{"formula": "a Si dangling bond (backed by three N) with added H near the interface of Si3N4 on GaN(1-100)", "case": "5.0 Å into the amorphous Si3N4 from interface 2", "xc": "DFT-HSE06", "remark": "one site in one model; a lower structure may be missing; not checked against measurements", "H dissociation energy to an interstitial site 4.6 Å into a-Si3N4, E_F at the GaN CBM (positive if bound) [eV]": 1.00}